DFT results

DFT-HSE06 gives PtAgCu2Al6 (Cm) a theoretical Eg of 0.00 eV.

DFT-r2SCAN gives Co6HfGe4 (P-6m2) a theoretical Eg of 0.00 eV.

DFT-HSE06 predicts that Ca5Au4Ge (P4/mmm) has a theoretical Eg of 0.00 eV.

DFT-HSE06 gives a (100)-oriented surface of InGaSSe (Pmn21) (5.8 Å slab) a theoretical Eg of 1.22 eV.

DFT-PBEsol gives a (10-10)-oriented surface of Sr2Pt3Zn6 (P-62m) (20.0 Å slab) a theoretical Eg of 0.00 eV.

DFT-r2SCAN gives Si3CN4 (Pm) a theoretical Eg of 1.31 eV.

DFT-HSE06 predicts that Ca2CuAgCoO2S2 (I-4m2) has a theoretical Eg of 0.00 eV.

DFT-PBEsol gives barium copper sulfur fluoride (BaCuSF) (P4/nmm) a theoretical Eg of 1.48 eV. Experimentally, BaCuSF (P4/nmm) has a band gap of 3.2 eV (298 K, bulk sample, undoped).

DFT-HSE06 gives a (100)-oriented surface of KAg2PSe4 (I-42m) (10.3 Å slab) a theoretical Eg of 1.96 eV.

DFT-PBEsol gives a (11-20) film of SrMgZn2Ge2 (about 9 Å thick (on the ordered crystal's own axes)) a theoretical Eg of 0.00 eV.

DFT-HSE06 gives a (110)-oriented surface of V2CrMn (Fm-3m) (6.1 Å slab) a theoretical Eg of 0.00 eV.

DFT-HSE06 predicts that Ca3Bi3As2PSe2S (P1) has a theoretical Eg of 1.43 eV.

DFT (LDA) predicts that Y3Sc5C2N2S4 (Cm) has a theoretical Eg of 0.00 eV.

DFT-HSE06 predicts that MgZnO2 (P4/nmm) has a theoretical Eg of 3.86 eV. Experiment gives Mg0.5Zn0.5O (alloy) a band gap of 4.5 eV (film, metastable solid solution).

DFT-PBEsol gives the (11-20) surface of Y3Sc2 (R-3m) (3.4 Å film) a theoretical Eg of 0.00 eV.

DFT-HSE06 gives a (11-20)-oriented surface of CsRbO (R3m) (8.2 Å slab) a theoretical Eg of 1.45 eV.

DFT-r2SCAN predicts that a (0001)-oriented surface of Ba3SrPt3 (R-3) (12.0 Å slab) has a theoretical Eg of 0.00 eV.

HLE17 gives Al8P5BiAs2 (Pm) a theoretical Eg of 1.10 eV.

N12-SX gives a (100)-oriented surface of K2CaBr4 (C2/m) (12.2 Å slab) a theoretical Eg of 5.37 eV.

WC gives URuB4 (Cmmm) a theoretical Eg of 0.00 eV.

HSEsol gives Mg4Cu2Zn (R-3m) a theoretical Eg of 0.00 eV.

DFT-HSE06 predicts that Pd3AuSb8 (R-3) has a theoretical Eg of 0.00 eV.

r2SCAN+rVV10 predicts that TlNbOBr4 (C2) has a theoretical Eg of 1.29 eV.

GW (G₀W₀@PBEsol) gives a (100)-oriented surface of Mg3S2Se (Immm) (3.7 Å slab) a theoretical Eg of 4.06 eV.